Crystal, Space group, Theory, Bulk elastic modulus [GPa]
BeCu, "P4/nmm, no. 129", DFT (PBEsol), 151
Sn5Cd6As12, "I-43m, no. 217", r²SCAN+rVV10, 50
LiVRuSi, P4/nmm, r2SCAN meta-GGA, 78
HfZrNbAl, Amm2, r2SCAN meta-GGA, 122
MgTb2Ge2, "P4/mbm, no. 127", r2SCAN meta-GGA, 79
NbTaGeSi3, "P4mm, no. 99", DFT (PBEsol), 180
Sc3H2S2, R-3m, r2SCAN meta-GGA, 104
Ga3InZnON4, "R3m, no. 160", r²SCAN+rVV10, 174